Computed values

wurtzite BeO in No. 186, Zr_Be defect
functional: DD-RSH-CAM
distance from the Zr atom to its nearest neighbour, O (charge +2): 1.91 Å
displacement of the Zr atom from the lattice site (charge +2): 0.14 Å
distance from the Zr atom to its nearest neighbour, O (charge +1): 1.94 Å
displacement of the Zr atom from the lattice site (charge +1): 0.23 Å
distance from the Zr atom to its nearest neighbour, O (charge 0): 2.04 Å
displacement of the Zr atom from the lattice site (charge 0): 0.24 Å

non-crystalline SiBCN with 8 atom % H (represented by Si28B24N54C8H10), reaction B-C + NH3 → B-NH2 + H-C of one molecule with one B-C bond, for a single B–C bond of 1.57 Å chosen as representative, the attacked B having 2 N and 1 C nearest neighbours and the leaving C having 2 B and 2 Si, at 108°, 113° and 114° to the bond
functional: transition-state theory on r²SCAN+rVV10
remark: not checked against measurements; the glass is a bond-switching model; no tunnelling or back reaction
log10 of the prefactor in s⁻¹ (including the zero-point term, 25 °C): 14.5
log10 of the prefactor in s⁻¹ (including the zero-point term, 400 °C): 13.8
log10 of the prefactor in s⁻¹ (including the zero-point term, 900 °C): 13.6

Mg and Ta co-doped wurtzite AlN (16.7% and 8.33% of cation sites, respectively), (0001) layer biaxially strained by -1%, one Al36Mg8Ta4N48 quasirandom cell, no configurational averaging
functional: r2SCAN
remark: not checked against measurements
static permittivity perpendicular to c (at fixed strain): 8.36
static permittivity along c (at fixed strain): 10.06

polar orthorhombic (Pca21) HfO2, (111) film at -1% biaxial strain
functional: PBEsol
remark: not checked against measurements
lattice constant a: 5.205 Å
lattice constant b: 4.999 Å
lattice constant c: 5.025 Å

clean amorphous InGaZnO4, C atom (bonded to O and Mo; one of 6 alike) of intact adsorbed Mo(CO)6, coverage 0.86 × 10¹⁴ cm⁻²
functional: HSE06 ΔSCF on r²SCAN+rVV10 geometries
remark: not checked against measurements; one small patch, and a learned potential made the glass
core-level C 1s binding-energy shift (relative to C bonded to O and Mo in gaseous hexacarbonylmolybdenum): -0.11 eV

cleavage of the Ge–O bond in GeH3-OH by aqueous HCl, 3 additional explicit water molecules, 1 M preassociated etchant, direct pathway without an adduct, not the lowest pathway found
functional: r²SCAN-D4/SMD//B3LYP-D4
remark: this method missed its lab check
Gibbs energy barrier at 25 °C (largest rise from the reactants or any minimum reached first): 39.1 kJ/mol

second intermediate in the aqueous cleavage of the Si-Si bond of Si(SiH3)(OH)F-SiH3 (a cluster model of silicon) by HF, 3 further explicit waters, etchant at 1 mol/L, associative path; at this point: with the bond broken and a new group on the center
functional: ωB97M-V/SMD//B3LYP-D4
intrinsic atomic orbital charge on the central Si: 1.62 e
intrinsic atomic orbital charge on the leaving Si: -0.22 e

amorphous SiO2 capacitor with TaN(001) electrodes and 4.0 excess O atoms per nm², Ta atom (bonded to 5 N at 2.08 to 2.24 Å; in the electrode's outer plane) in a stack
functional: PBEsol ΔSCF on r²SCAN geometries
remark: atoms' shifts narrowly missed their lab check; one small model of the interface
difference of the Ta 4f binding energy from that of gaseous TaF5 (the solid's counted from the Fermi level, and the gas's from the vacuum level): -11.26 eV
core-level Ta 4f binding-energy shift (relative to the mean line inside the electrode): 0.09 eV
initial-state part of the Ta 4f shift (relative to the mean line inside the electrode): 0.08 eV
final-state (screening) part of the Ta 4f shift (relative to the mean line inside the electrode): 0.01 eV

ferroelectric LiNbO3 in No. 161, Sn_Li defect
functional: r2SCAN
Bader charge of the Sn atom (defect charge +3): 2.58 e
Bader charge of the Sn atom (defect charge +1): 1.58 e

ZrB2 in No. 191, W_i diffusion
functional: optB86b-vdW on r²SCAN geometries
remark: not checked against measurements; may not be converged with the cell's size; a lower path may be missing
solution energy at the highest saddle (against bulk W): 14.68 eV

transition state in the aqueous cleavage of the Ge-Te bond of GeH2(OH)-TeGeH3 (a cluster model of GeTe) by water, 3 further explicit waters, in pure water, direct path with no adduct; at this point: Ge-O forms, Ge-Te breaks and H transfer
functional: ωB97M-V/SMD//B3LYP-D4
Ge-Te Wiberg bond order (bond to the leaving group): 0.41
intrinsic atomic orbital charge on the central Ge: 1.01 e
intrinsic atomic orbital charge on the leaving Te: -0.63 e
Ge-O Wiberg bond order (forming bond): 0.52

gas-phase reaction ZnHBr → Zn + HBr
functional: PBE0-D3(BJ)
remark: not checked against measurements
reaction enthalpy at 298 K: 131.1 kJ/mol
reaction entropy at 298 K and 1 bar: 104 J/(mol K)